Simulation summary

With PBE, we obtain for the (100) surface plane of Mg3F2Br4 (I4/mmm, #139) (slab thickness = 3.9 Å) an average nearest-neighbor distance of 2.257 Å, a film thickness (nucleus to nucleus) of 3.564 Å and a shortest interatomic distance of 1.781 Å.
With PBEsol, we obtain for the (11-20) surface plane of WC-type ZrTe (slab thickness = 11.4 Å) (remark: doubtful: it includes the strain energy of another functional's geometry) a surface energy γ of 1.3 J m-2.
Calculations on GeCSi2O8 (C2, #5) with PBEsol (remark: doubtful: it includes the strain energy of another functional's geometry) yield an excess enthalpy over a mechanical mixture of C2221 GeSiO4 and C2221 CSiO4 of 19.12 meV/atom.
With PBE, we obtain for the (110) surface of LaTaO4 (C2/m) (7.7 Å film) an EA of 1.8 eV.
Calculations on LaSb2As3 (P-6m2, #187) with PBE yield an a-axis lattice constant of 4.168 Å and a lattice parameter c of 10.71 Å.
With MACE-MPA-0 (machine-learned potential), we obtain for Ta2Nb3VN6 (P3) a transverse elastic wave velocity in the polycrystal of 2.919 km s⁻¹ and a Debye temperature from elastic constants of 438.2 K.
With PBEsol, we obtain for a sheet of TaSnS2Se2 (P2/m) (2 layers) a work function of 5.4 eV.
Calculations on MnFe2Co3P3 (Amm2, #38) with PBEsol yield a calculated band gap Eg of 0.0 eV.
With LDA, we obtain for the (11-20) surface plane of LuScO3 (P3m1, #156) (slab thickness = 5.1 Å) a surface energy γ of 1.9 J m-2.
With r2SCAN, we obtain for a neutral Al-on-Nb antisite in NbWAl6 (Cmmm) (32-atom cell) an average outward breathing displacement of the defect's nearest neighbours of -0.025 Å and a largest displacement of a host atom of 0.061 Å.
With r2SCAN+D3(BJ), we obtain for an isolated sheet of In6Se5S (Cm, #8) (layer count 1) an electron effective mass m* of 0.21 m_0.
Calculations on a neutral S interstitial in Sb4S3Se3 (Pm) (40-atom cell) with r2SCAN+D3(BJ) yield a largest displacement of a host atom of 0.942 Å.
Calculations on SiGe3N4O2 (P1, #1) with PBE yield a heat of formation of -0.8 eV atom⁻¹.
With HSE06@PBE, we obtain for the (100) surface of InGaSTe (Pmn21) (4.1 Å film) (remark: doubtful) a calculated band gap Eg of 1.0 eV.
Calculations on W2SSe3 (C2/m, #12) with GLLB-SC (remark: doubtful) yield an electron effective mass m* of 0.52 m_0.
With rigid-ion Morse (force field), we obtain for the (100) surface plane of SnSiO4 (P-421m, #113) (slab thickness = 9.1 Å) a surface energy γ of 1.5 J m-2.
Calculations on the (0001) surface plane of alpha-quartz SiO2 (slab thickness = 7.3 Å) with LDA yield an ionization potential of 8.7 eV. As measured, SiO2 (amorphous) has an ionisation energy of 9.4 eV.
With vdW-DF2, we obtain for gallium on the cadmium site (Ga_Cd) in CdSnO3 (Pnma, #62) (site fraction 1/8) (remark: doubtful: it includes the strain energy of another functional's geometry) a substitution energy E_sub of -0.3 eV.
Calculations on neutral interstitial fluorine (F_i) in cubic AlF3 (32-atom supercell) with PBE yield a total magnetic moment per cell of 1 μB and a largest single-site spin moment (m_max) of 0.792 μB.
Calculations on L12 FeCu3 (Pm-3m, #221) with PBEsol (remark: not the ground state) yield a bulk modulus K of 164 GPa.
With PBE+D3, we obtain for the (110) surface plane of zinc blende InSb (F-43m, #216) (slab thickness = 9.4 Å) an ionization potential of 4.6 eV. Measurements on the (110) surface of InSb (F-43m) find an ionisation energy of 4.84 eV (single crystal, (110) face, 1x1 surface).
With PBEsol, we obtain for ScBiO2Se (Cmcm, #63) a volumetric mass density of 7.290 g/cm3, an average nearest-neighbor distance of 2.321 Å, an a-axis lattice constant of 5.338 Å, a b lattice parameter of 11.79 Å, a lattice parameter c of 5.283 Å and a Bi–neighbour distance averaged over the 4 closest atoms of 2.329 Å.
With PBEsol, we obtain for the (001) surface plane of fcc La (Fm-3m, #225) (slab thickness = 5.1 Å) a work function of 2.9 eV. In the lab, La (P63/mmc) shows a work function of 3.3 eV (thermal work function).
With PBEsol, we obtain for Rb8SnGeS8 (F-43m, #216) a heat of formation of -1.0 eV atom⁻¹.
Calculations on lithium on the zinc site (Li_Zn) (site 2 of 2) in Zn3P2S8 (P-4n2, #118) (site fraction 1/6) with PBEsol yield a substitution energy E_sub of 0.1 eV.
Calculations on the (010) surface plane of NiSi (Pmmn, #59) (slab thickness = 11.4 Å) with PET-OMat-S (machine-learned potential) yield a surface energy γ of 1.6 J m-2.
With r2SCAN, we obtain for the (11-20) surface plane of SnGe4SeTe4 (R3m, #160) (slab thickness = 6.3 Å) a surface energy γ of 0.4 J m-2.
Calculations on the (001) surface plane of LiGaO2 (P41212, #92) (slab thickness = 4.8 Å) with HSE06@PBE yield a calculated minimum direct energy gap of 4.242 eV. As measured, bulk LiGaO2 (Pna21) has a band gap of 5.2 eV.
With r2SCAN, we obtain for LaAc3 (Pm-3m, #221) a heat of formation of 0.0 eV atom⁻¹.
Calculations on mercury on the aluminum site (Hg_Al) (site 3 of 4) in GaAl2N3 (P3m1, #156) (site fraction 1/16) with PBEsol (remark: doubtful) yield a total magnetic moment per cell of 1 μB.
Calculations on an isolated sheet of Sb4Se3Te3 (Pmn21, #31) (layer count 1) with PBE+D3(BJ) yield an energy of cleavage of 0.6 J m-2.
Calculations on antimony on the tin site (Sb_Sn) (site 1 of 2) in BeCdSn2P4 (I-4, #82) (site fraction 1/8) with PBE yield a substitution energy E_sub of 1.3 eV.